As measured, MoP (P-6m2) has a = 3.23, c = 3.207 Å (WC type, hexagonal). We ran DFT (r2SCAN) on molybdenum phosphide (P$\bar{6}$m2, no. 187) and found that its a-axis length is 3.236 Å and its lattice parameter c is 3.181 Å.